Simulation summary

- Fe$_{4}$Ni (Fmmm, No. 69): SevenNet-0 (machine-learned potential) formation energy 0.0 eV per atom
- Ge$_{2}$PbSi (R3m, No. 160): PET-OMat-S (machine-learned potential) formation energy 0.2 eV per atom
- AsIn$_{4}$PSb$_{2}$ (P-42m, No. 111): DFT-PBE formation energy -0.2 eV per atom
- ScNbSi (Fmmm): LAK (remark: doubtful: it includes the strain energy of another functional's geometry) formation energy -0.6 eV per atom
- Cd$_{3}$SeTe$_{2}$ (Imm2, No. 44): PET-MAD-S 1.6 (machine-learned potential) formation energy -0.6 eV per atom
- ordered Si$_{0.75}$Ge$_{0.25}$ (Cc, No. 9): revPBE (remark: doubtful: it includes the strain energy of another functional's geometry) formation energy 0.2 eV per atom
- ordered W$_{0.5}$Mo$_{0.5}$O$_{3}$ (Pm, No. 6), nanosheet, 1 layer: rev-vdW-DF2 (remark: doubtful: it includes the strain energy of another functional's geometry) formation energy -2.1 eV per atom
- Ba$_{5}$O$_{2}$PbSnSr (P4/mmm, No. 123): DFT (LDA) formation energy -1.6 eV per atom